Simulation summary

* Ta6Mo5Co [Immm]: r²SCAN+rVV10 formation enthalpy -0.17 eV/atom
* Ti3W3Al2 [R32]: DFT (PBEsol) formation enthalpy -0.16 eV/atom
* KTlAu2Te2 [P-3m1]: hybrid DFT (HSE06) (remark: doubtful: it includes the strain energy of another functional's geometry) formation enthalpy -0.50 eV/atom
* AgAuCu12Ga2 [Imm2]: PET-MAD-S 1.6 (machine-learned potential) formation enthalpy -0.02 eV/atom
* In6TeS3Se2 [Cm], sheet, 1 layer: rev-vdW-DF2 formation enthalpy -0.44 eV/atom
* Lu2Zr2O7 [C2/m]: r²SCAN+rVV10 (remark: doubtful: it includes the strain energy of another functional's geometry) formation enthalpy -3.72 eV/atom
* CaMn4Ge6 [I-42m]: PET-OMat-S (machine-learned potential) formation enthalpy -0.16 eV/atom
* ordered KAlSe1.5S0.5 [P1]: DFT-LDA (remark: doubtful: it includes the strain energy of another functional's geometry) formation enthalpy -1.16 eV/atom
* BaZn2AlGa4 [Immm]: hybrid DFT (HSE06) (remark: doubtful: it includes the strain energy of another functional's geometry) formation enthalpy -0.23 eV/atom
* B2Si2Ge2AsP [P-4]: MS2 (remark: doubtful: it includes the strain energy of another functional's geometry) formation enthalpy -0.05 eV/atom
* In2Ga2SSe3 [Pm]: rev-vdW-DF2 formation enthalpy -0.54 eV/atom
* BaTlSb [P63mc]: DFT (r2SCAN) formation enthalpy -0.84 eV/atom
* Pd20Te7 [R-3]: DFT-LDA (remark: doubtful: it includes the strain energy of another functional's geometry) formation enthalpy -0.23 eV/atom
* TiSn3S8 [P2/m]: rev-vdW-DF2 formation enthalpy -0.71 eV/atom
* Ni5GaSe2 [I4/mmm]: rVV10 formation enthalpy -0.30 eV/atom
* Hf6InGaN [F-43m]: rMS-RPBEl formation enthalpy -0.51 eV/atom
* Mg2HgSe3 [Cc]: r²SCAN+SOC (remark: doubtful: it includes the strain energy of another functional's geometry) formation enthalpy -1.06 eV/atom
* Ti3TaNb2Ru6 [P-3m1]: hybrid DFT (HSE06) (remark: doubtful: it includes the strain energy of another functional's geometry) formation enthalpy -0.69 eV/atom
* B3AlNAsP2 [Pm]: DFT (PBEsol) formation enthalpy -0.34 eV/atom
* YLuNi2In4 [Amm2]: optB86b-vdW (remark: doubtful: it includes the strain energy of another functional's geometry) formation enthalpy -0.45 eV/atom
* ScGa2InO6 [C2/c]: DFT (PBEsol) formation enthalpy -2.29 eV/atom
* InAl2P3 [C2/m]: DFT (r2SCAN) formation enthalpy -0.36 eV/atom
* Pd2Al [Pnma]: DFT (PBEsol) formation enthalpy -0.84 eV/atom
* SrMg2Rh [R3m]: r²SCAN+SOC (remark: doubtful: it includes the strain energy of another functional's geometry) formation enthalpy -0.23 eV/atom
* GaNbO4 (gallium niobate) [Pnc2]: hybrid DFT (HSE06) formation enthalpy -2.45 eV/atom
* Sc2Pd3Au4 [C2/m]: DFT (r2SCAN) formation enthalpy -0.72 eV/atom
* Pt8In [I4/mmm]: DFT (r2SCAN) formation enthalpy -0.19 eV/atom
* ZrTiSn2Se8 [P2]: r²SCAN+D3(BJ) formation enthalpy -0.88 eV/atom
* Ti2NbRu3 [P4/mmm]: optB88-vdW (remark: doubtful: it includes the strain energy of another functional's geometry) formation enthalpy -0.59 eV/atom
* PbCdBr2I2 [C2/m]: PET-MAD-S 1.6+D3(BJ) (machine-learned potential) formation enthalpy -1.09 eV/atom
* Ge3Se2Te [P21/m]: vdW-DF2 (remark: doubtful: it includes the strain energy of another functional's geometry) formation enthalpy -0.05 eV/atom
* Cs3GaAs2 [C2/c]: DFT (r2SCAN) formation enthalpy -0.59 eV/atom